The (11-20) surface plane of B4 magnesium monosulfide (6.0 Å film) was studied in r2SCAN+D4, where its conduction band minimum below the vacuum level equals 2.56 eV.
Within HSEsol, the (111) surface plane of L12 PtNi₃ in Pm-3m, cubic (4.2 Å film) is found to have a total magnetic moment per atom of 0.88 μ_B/atom.